Computed values

a free-standing (101) film of 8 cation layers cut from polar orthorhombic (Pca21) Hf0.5Zr0.5O2 (polar axis c, Hf and Zr in alternate planes, with 1 × (O replaced by N on the positive face and O replaced by F on the negative face) per 37 Å² cell) was studied in r2SCAN+rVV10 (remark: not checked against measurements; the k-mesh can miss a band edge), where its ionization energy (IE) of the surface toward which the polarization points equals 6.41 eV, its IP on the negative side of the polarization equals 7.03 eV, its E_ea (positively polarised face) equals 2.64 eV, its EA of the negatively polarized surface equals 3.27 eV and its theoretical bandgap (counting any surface states) equals 3.76 eV.
an unsupported 12-cation-layer ZrO2 (100) slab cleaved from the tetragonal P42/nmc phase (clean slab, indexed to a 3.6 × 3.6 × 5.2 Å bulk cell) was studied in r2SCAN+rVV10 (remark: not checked against measurements; the k-mesh can miss a band edge), where its mean ionization potential (IP) of the top and bottom surfaces equals 5.92 eV, its electron affinity referenced to the mean vacuum level of the two surfaces equals 1.94 eV and its theoretical bandgap (counting any surface states) equals 3.97 eV.